1. thermal ALD of nickel on Ni(111) with NiCl2 as the precursor, followed by HI and then H2, doses: 10 Pa for 2 s then 100 Pa for 10 s then 100 Pa for 10 s, with 5 s purges: a mean-field microkinetic model on r2SCAN+rVV10//rev-vdW-DF2 (worse than guessing on published processes) (remark: this model missed its lab check; growth may be false or begin too cold, as the functionals may put it too far downhill) lower limit of the ALD temperature window (scanned from 50 to 400 °C) 200 °C